DFT results

Pt3InSn [R-3m], partner: GaN(10-10) | r2SCAN+rVV10 with HSE06's edges | n-type Schottky barrier height on GaN(10−10) (r2SCAN+rVV10 with HSE06 band edges) 1.84 eV | r2SCAN+rVV10 p-type SBH with GaN(10−10) using band edges from HSE06 1.41 eV
Ca4Pd3Pt [P4/mmm], partner: GaN(10-10), face: (0 0 1) | r2SCAN+rVV10 with HSE06's edges | n-type Schottky barrier height on GaN(10−10) (r2SCAN+rVV10 with HSE06 band edges) 1.65 eV | r2SCAN+rVV10 p-type SBH with GaN(10−10) using band edges from HSE06 1.59 eV